{"compound": "(10-10) face of AlN with all outermost Al singly NH2-terminated and all outermost N singly H-terminated", "system": "reaction N-AlMeCl* + H → N-AlMe* + HCl (ligand's removal by a hydrogen atom; following N-H* + AlMe2Cl → N-AlMeCl* + CH4; the grafted Al is bonded to one N and one NH2 of the surface), cell area 0.93 nm²", "method": "r2SCAN+rVV10", "ΔE_ZPE for reactant adsorption before reaction [eV]": 0.00, "zero-point contribution to the reaction energy, with reactants and products each at infinite separation [eV]": 0.12}
{"compound": "Rh at the Σ3 (111)[1-10] symmetric tilt grain boundary in bcc Mo", "system": "one solute atom per 0.69 nm²", "method": "RPBE", "remark": "the same calculation in r2SCAN missed its lab check", "solute binding energy at the most stable site relative to a substitutional site in bulk Mo, negative if bound [eV]": -1.24}